Calculated properties

[evGW0@r2SCAN] GaAl₅As₅Sb (Pm), V(As)⁰ (site 4 of 5), 48-atom cell: calculated maximum gap around the Fermi energy = 0.390 eV, calculated electronic gap between occupied and empty levels = 0.390 eV
[DFT (r2SCAN)] cesium rubidium thallium antimonide CsRbTlSb (Imm2), (010) surface plane, 9.3 Å film: E_vac − E_VBM = 2.23 eV